DFT results

Ga(As)[0] (site 2 of 2) in Ga₃Al₃P₄As₂ (space group Cm) (36-atom cell) was studied in TM (remark: doubtful: the moment doesn't fit the electron count, so bands are partly filled on this k-mesh), where its total magnetic moment per cell equals 0.882 Bohr magnetons and its largest local magnetic moment (spin contribution) equals 0.161 Bohr magnetons. Within optB88-vdW, Sb substituting for Ni in H2NiC2N4 (space group Pnnm) (1 in 4) is found to have a total magnetic moment per cell of 4.999 Bohr magnetons and a largest local magnetic moment (spin contribution) of 1.376 Bohr magnetons. Within DFT (LDA), In(Hg) in CsNaHgS₂ (space group Cmme) (1 in 6) is found to have a total magnetic moment per cell of 0.921 Bohr magnetons and a largest local magnetic moment (spin contribution) of 0.319 Bohr magnetons. Ce substituting for La in LaNiO2 (space group P4/mmm) (1 in 8) was studied in DFT-PBEsol (remark: doubtful), where its total magnetic moment per cell equals 0.233 Bohr magnetons.